First-principles data

Crystal, Case, Method, Remark, Result
interstitial H near the interface of amorphous HfO2 on amorphous Al2O3, "5.8 Å into the amorphous HfO2 from interface 1, bonded to 1 O at charge +1, bonded to 3 Hf at charge -1", HISS, one site in one model; its depth differs with its charge; the same calculation in HSE06 missed its lab check, +1/-1 CTL referenced to the VBM of amorphous HfO2 4.79 eV
O interstitial near the amorphous HfO2/amorphous SiO2 interface, "within amorphous HfO2, 6.0 Å off interface 1, attached to 2 O in charge state q = +2, to 3 Hf in charge state q = -2", HSE06, one site in one model; includes a wider rearrangement of the stack; the defect moves or rebonds away from this site; not converged with the cell's size; its depth differs with its charge; this method missed its lab check, "0/-2 CTL referenced to the VBM of amorphous HfO2 1.47 eV; thermodynamic transition level (0/-2), energy below the conduction band minimum of amorphous HfO2 4.08 eV; 0/-2 CTL referenced to the VBM of amorphous SiO2 2.20 eV; thermodynamic transition level (0/-2), energy below the conduction band minimum of amorphous SiO2 5.27 eV"
H interstitial near the interface between HfO2 and In-terminated InP(001), "1.3 Å into the InP from interface 2, the lower cation-terminated (001) face of InP against HfO2, bonded to 1 O at charge +1, bonded to 1 Hf + 1 In at charge -1", HSE06, one site in one model; one charge is only metastable; its depth differs with its charge; this method missed its lab check, "+1/-1 CTL referenced to the VBM of amorphous HfO2 3.54 eV; thermodynamic transition level (+1/-1), energy below the conduction band minimum of amorphous HfO2 2.01 eV"